When Ta2Co (I4/mcm, No. 140) is calculated with r²SCAN+rVV10, the electric field gradient Vzz at the Ta site is 12.28 10²¹ V/m², the asymmetry parameter of the electric field gradient at the tantalum site is 0.35, the max. ν_NQR(¹⁸¹Ta) is 199.12 MHz and the ¹⁸¹Ta quadrupole coupling constant is 941.09 MHz. We ran r²SCAN+rVV10 on TaCoSi (P-62m) and found that its electric field gradient Vzz at the Ta site is 6.84 10²¹ V/m², its asymmetry parameter of the electric field gradient at the tantalum site is 0.47, its max. ν_NQR(¹⁸¹Ta) is 109.78 MHz and its ¹⁸¹Ta quadrupole coupling constant is 524.20 MHz. When A15 Ta3Si is calculated with r²SCAN+rVV10, the electric field gradient Vzz at the Ta site is 14.35 10²¹ V/m², the asymmetry parameter of the electric field gradient at the tantalum site is 0.00, the max. ν_NQR(¹⁸¹Ta) is 235.63 MHz and the ¹⁸¹Ta quadrupole coupling constant is 1099.61 MHz. We ran PBE on TaSi2 (I4/mmm, No. 139) (element: Ta) and found that its electric field gradient Vzz at the Ta site is -2.49 10²¹ V/m², its asymmetry parameter of the electric field gradient at the tantalum site is 0.00, its ¹⁸¹Ta quadrupole coupling constant is 191.10 MHz and its max. ν_NQR(¹⁸¹Ta) is 40.90 MHz.